- TaPt (Pmma, orthorhombic), Zn on the Pt site (Zn<sub>Pt</sub>), 1/16 substitution: HSE06 density of states within about 0.4 eV of the Fermi level 0.580 states/eV per atom